Computed values

r2SCAN predicts that P42/nmc tetragonal ZrO2, Y on 6.25% of cation sites, compensating O vacancies on 1.56% of O sites (lattice-matched to the polar phase's (111) plane under +2% biaxial strain, own minimum-energy orientation, cation disorder from a single Zr30Y2O63 SQS) (remark: the same calculation in r2SCAN+rVV10 missed its lab check; the tetragonal cell is distorted, and is tetragonal only on average; functionals disagree widely) has a mean static permittivity (at fixed strain) of 79.2, a static permittivity normal to the film (at fixed strain, with its fourfold axis at about 55° to the film's normal) of 41.3, a lowest principal static permittivity (at fixed strain) of 21.6, a middle principal static permittivity (at fixed strain) of 56.8 and a highest principal static permittivity (at fixed strain) of 159.2. r2SCAN+rVV10 gives polar Pca2₁ Hf0.5Zr0.5O2 containing Ga on 12.5% of cation sites together with compensating O-site vacancies on 3.12% of O sites ((001) film, -2% biaxial strain, one Hf14Zr14Ga4O62 SQS) (remark: not checked against measurements) a mean static permittivity (at fixed strain) of 22.8, a static permittivity normal to the film (at fixed strain) of 27.2, a mean optical permittivity of 4.76, a static permittivity along the long axis a (at fixed strain) of 19.3, a static permittivity along b (at fixed strain) of 22.0 and a static permittivity along the polar axis c (at fixed strain) of 27.2. r2SCAN+rVV10 predicts that polar Pca2₁ Hf0.5Zr0.5O2 containing Sb on 12.5% of cation sites together with compensating O-site vacancies on 3.12% of O sites (0 GPa, Hf14Zr14Sb4O62 quasirandom supercell, single configuration) has a mean static permittivity (at fixed strain) of 28.1, a static permittivity along the long axis a (at fixed strain) of 23.7, a static permittivity along b (at fixed strain) of 28.4 and a static permittivity along the polar axis c (at fixed strain) of 32.0. LDA gives polar orthorhombic (Pca21) HfO2 with Sc on 6.25% of the cation sites and compensating vacancies on 1.56% of the O sites ((001) film at +2% biaxial strain, one quasi-random Hf30Sc2O63 cell) (remark: not checked against measurements) a mean static permittivity (at fixed strain) of 22.9, a static permittivity normal to the film (at fixed strain) of 22.8, a mean optical permittivity of 5.11, a static permittivity along the long axis a (at fixed strain) of 20.3, a static permittivity along b (at fixed strain) of 25.6 and a static permittivity along the polar axis c (at fixed strain) of 22.8. PBEsol predicts that Ruddlesden-Popper-type Sr3Zr2O7 ((001) film at +2% biaxial strain, space group Cmc21, the ideal Ruddlesden-Popper cell's axes a ≤ b, single domain at 0 K and fixed strain) (remark: not checked against measurements; the cell is polar, so this may be a frozen ferroelectric's response) has a mean static permittivity of 35.1, a static permittivity normal to the film of 18.0, a static permittivity along a of 43.6, a static permittivity along b of 43.6 and a static permittivity along c of 18.0. r2SCAN predicts that charge-compensated La/Gd co-doped polar orthorhombic HfO2 (Pca2_1) with La on 3.12% and Gd on 3.12% of cation sites and vacancies on 1.56% of O sites (0 GPa, Hf30LaGdO63 quasirandom supercell, single configuration) has a mean static permittivity (at fixed strain) of 22.2, a static permittivity along the long axis a (at fixed strain) of 20.0, a static permittivity along b (at fixed strain) of 23.4 and a static permittivity along the polar axis c (at fixed strain) of 23.3. LDA predicts that Al,W-codoped polar orthorhombic Hf0.5Zr0.5O2 (Pca2₁) with 12.5% Al and 6.25% W on the cation sites (0 GPa, Hf13Zr13Al4W2O64 quasirandom supercell, single configuration) has a mean static permittivity (at fixed strain) of 24.8, a static permittivity along the long axis a (at fixed strain) of 20.1, a static permittivity along b (at fixed strain) of 28.0 and a static permittivity along the polar axis c (at fixed strain) of 26.2. r2SCAN+rVV10 with PBEsol's Born charges and ε∞ gives a periodic (001) heterostructure of rutile-structured TiO2 and SnO2 (2/1 periodicity in cation planes, lattice fixed at its zero-stress parameters, space group P21/c, directions as in ideal rutile with a ≤ b, single domain at T = 0 K) (remark: this method missed its lab check; the rutile cell can't hold a distortion that may lower it; undoped rutile TiO2 comes out much too soft) a mean static permittivity of 54.3, a static permittivity normal to the layers of 46.6, a static permittivity along a of 55.6, a static permittivity along b of 60.6 and a static permittivity along c of 46.6. r2SCAN+rVV10 gives P42/nmc tetragonal HfO2, Yb on 12.5% of cation sites, compensating O vacancies on 3.12% of O sites (0 GPa, Hf28Yb4O62 quasirandom supercell, single configuration) (remark: this method missed its lab check; the tetragonal cell is distorted, and is tetragonal only on average; the cell is held, and may deform if free; the atoms moved further after the cell was relaxed, which leaves some stress; nearer to cubic than to tetragonal) a mean static permittivity (at fixed strain) of 25.5, a lowest principal static permittivity (at fixed strain) of 23.8, a middle principal static permittivity (at fixed strain) of 24.7 and a highest principal static permittivity (at fixed strain) of 28.1. HSE06 gives P42/nmc tetragonal ZrO2, Al on 18.8% of cation sites, compensating O vacancies on 4.69% of O sites (0 GPa, Zr26Al6O61 quasirandom supercell, single configuration) (remark: the same calculation in r2SCAN+rVV10 missed its lab check; the tetragonal cell is distorted, and is tetragonal only on average) a mean static permittivity (at fixed strain) of 24.1, a lowest principal static permittivity (at fixed strain) of 19.6, a middle principal static permittivity (at fixed strain) of 24.9 and a highest principal static permittivity (at fixed strain) of 27.7. r2SCAN+rVV10 predicts that Ti-substituted ZrO2 (monoclinic, P21/c) with a Ti cation fraction of 37.5% (0 GPa, Zr20Ti12O64 quasirandom supercell, single configuration) has a mean static permittivity (at fixed strain) of 27.3, a lowest principal static permittivity (at fixed strain) of 18.5, a middle principal static permittivity (at fixed strain) of 26.0 and a highest principal static permittivity (at fixed strain) of 37.4. HSE06 predicts that polar orthorhombic (Pca21) Hf0.5Zr0.5O2 with Al on 6.25% of the cation sites and Ta on 6.25% of the cation sites (stress-free, one quasi-random Hf14Zr14Al2Ta2O64 cell) has a mean static permittivity (at fixed strain) of 24.1, a static permittivity along the long axis a (at fixed strain) of 19.6, a static permittivity along b (at fixed strain) of 26.3 and a static permittivity along the polar axis c (at fixed strain) of 26.3. r2SCAN+rVV10 gives polar orthorhombic (Pca21) Hf0.5Zr0.5O2 with uncompensated vacancies on 3.12% of the O sites ((111) film at -2% biaxial strain, one quasi-random Hf16Zr16O62 cell) (remark: not checked against measurements) a mean static permittivity (at fixed strain) of 21.8, a static permittivity normal to the film (at fixed strain) of 23.0, a mean optical permittivity of 5.31, a static permittivity along the long axis a (at fixed strain) of 19.3, a static permittivity along b (at fixed strain) of 23.0 and a static permittivity along the polar axis c (at fixed strain) of 23.1. LDA predicts that P42/nmc-phase Hf0.5Zr0.5O2 with 6.25% Al and 3.12% Ce cation substitution, compensated by vacancies on 1.56% of the O sites (0 GPa, Zr15Hf14Al2CeO63 quasirandom supercell, single configuration) (remark: the same calculation in r2SCAN+rVV10 missed its lab check; the tetragonal cell is distorted, and is tetragonal only on average; the cell is held, and may deform if free) has a mean static permittivity (at fixed strain) of 33.1, a lowest principal static permittivity (at fixed strain) of 20.7, a middle principal static permittivity (at fixed strain) of 37.7 and a highest principal static permittivity (at fixed strain) of 40.9. LDA predicts that P42/nmc tetragonal ZrO2, Sc on 6.25% of cation sites, compensating O vacancies on 1.56% of O sites (lattice-matched to the polar phase's (111) plane under -1% biaxial strain, own minimum-energy orientation, cation disorder from a single Zr30Sc2O63 SQS) (remark: the same calculation in r2SCAN+rVV10 missed its lab check) has a mean static permittivity (at fixed strain) of 38.3, a static permittivity normal to the film (at fixed strain, with its fourfold axis at about 55° to the film's normal) of 43.0, a lowest principal static permittivity (at fixed strain) of 21.5, a middle principal static permittivity (at fixed strain) of 39.3 and a highest principal static permittivity (at fixed strain) of 54.2. PBEsol gives Sr-doped monoclinic Hf0.75Zr0.25O2 (P21/c) with Sr on 6.25% of cation sites and charge-compensating vacancies on 3.12% of O sites (0 GPa, Hf23Zr7Sr2O62 quasirandom supercell, single configuration) a mean static permittivity (at fixed strain) of 18.9, a lowest principal static permittivity (at fixed strain) of 15.9, a middle principal static permittivity (at fixed strain) of 20.1 and a highest principal static permittivity (at fixed strain) of 20.9. PBEsol predicts that TiO2 in the rutile structure with Si occupying 1 of the Ti sites in 8 formula units ((001) film at +2% biaxial strain, space group C2, the ideal rutile cell's axes a ≤ b, single domain at 0 K and fixed strain) (remark: the same calculation in r2SCAN+rVV10 missed its lab check; functionals disagree on how polar it is; the cell is polar, so this may be a frozen ferroelectric's response; undoped rutile TiO2 comes out much too soft) has a mean static permittivity of 105, a static permittivity normal to the film of 118, a static permittivity along a of 98.9, a static permittivity along b of 98.9 and a static permittivity along c of 118. HSE06 predicts that Pb-doped monoclinic ZrO2 (P21/c) with Pb on 3.12% of cation sites and charge-compensating vacancies on 1.56% of O sites (0 GPa, Zr31PbO63 quasirandom supercell, single configuration) has a mean static permittivity (at fixed strain) of 19.9, a lowest principal static permittivity (at fixed strain) of 16.9, a middle principal static permittivity (at fixed strain) of 20.9 and a highest principal static permittivity (at fixed strain) of 21.9. HSE06 predicts that Hf0.75Zr0.25O2 in the polar orthorhombic phase (space group Pca2_1, No. 29) with uncompensated V_O on 4.69% of O sites (0 GPa, Hf24Zr8O61 quasirandom supercell, single configuration) (remark: not checked against measurements) has a mean static permittivity (at fixed strain) of 22.3, a mean optical permittivity of 5.09, a static permittivity along the long axis a (at fixed strain) of 19.3, a static permittivity along b (at fixed strain) of 23.8 and a static permittivity along the polar axis c (at fixed strain) of 23.8. PBEsol predicts that monoclinic (P21/c) HfO2 with Al on 6.25% of the cation sites and compensating vacancies on 1.56% of the O sites (clamped to the polar phase's (001) plane at 0% biaxial strain, in its own lowest orientation, one quasi-random Hf30Al2O63 cell) (remark: not checked against measurements) has a mean static permittivity (at fixed strain) of 18.0, a static permittivity normal to the film (at fixed strain, with its long axis along the film's normal and its twofold axis in the film's plane) of 15.3, a mean optical permittivity of 4.87, a lowest principal static permittivity (at fixed strain) of 15.0, a middle principal static permittivity (at fixed strain) of 19.2 and a highest principal static permittivity (at fixed strain) of 19.7. LDA predicts that a (100) superlattice of rutile TiO2 and HfO2 (3 and 1 cation planes in turn, stress-free, space group P2, the ideal rutile cell's axes, single domain at 0 K and fixed strain) (remark: the same calculation in r2SCAN+rVV10 missed its lab check; the cell is polar, so this may be a frozen ferroelectric's response; undoped rutile TiO2 comes out much too soft) has a mean static permittivity of 115, a static permittivity normal to the layers of 71.1, a static permittivity along a of 71.1, a static permittivity along b of 82.9 and a static permittivity along c of 192. r2SCAN+rVV10 predicts that polar o-ZrO2 co-doped with cation-site Nb (6.25%) and anion-site N (3.12%) (0 GPa, Zr30Nb2O62N2 quasirandom supercell, single configuration) has a mean static permittivity (at fixed strain) of 26.4, a static permittivity along the long axis a (at fixed strain) of 21.7, a static permittivity along b (at fixed strain) of 28.2 and a static permittivity along the polar axis c (at fixed strain) of 29.3. HSE06 gives Ca,W-codoped polar orthorhombic Hf0.5Zr0.5O2 (Pca2₁) with 6.25% Ca and 6.25% W on the cation sites (0 GPa, Hf14Zr14Ca2W2O64 quasirandom supercell, single configuration) a mean static permittivity (at fixed strain) of 24.6, a static permittivity along the long axis a (at fixed strain) of 20.7, a static permittivity along b (at fixed strain) of 27.0 and a static permittivity along the polar axis c (at fixed strain) of 26.1. r2SCAN+rVV10 gives tetragonal (P42/nmc) ZrO2 with Ba on 3.12% of the cation sites and compensating vacancies on 1.56% of the O sites (clamped to the polar phase's (111) plane at +3% biaxial strain, in its own lowest orientation, one quasi-random Zr31BaO63 cell) (remark: this method missed its lab check; the tetragonal cell is distorted, and is tetragonal only on average; linear only in small fields) a mean static permittivity (at fixed strain) of 38.5, a static permittivity normal to the film (at fixed strain, with its fourfold axis at about 55° to the film's normal) of 27.1, a lowest principal static permittivity (at fixed strain) of 22.6, a middle principal static permittivity (at fixed strain) of 29.9 and a highest principal static permittivity (at fixed strain) of 62.9.